{"compound": "rutile (titania)", "system": "Pd at the Ti position, charge +2, spin 1, about Cs symmetry, nucleus: Ti with 6 O at 1.82 to 2.18 Å, 2.18 Å from the atom with the most spin, mean of 2 alike", "method": "HSE06", "remark": "not checked against measurements; a lower, rearranged state exists", "quadrupole coupling constant eQV_zz/h for titanium-47 [MHz]": -19.0, "ηQ": 0.72}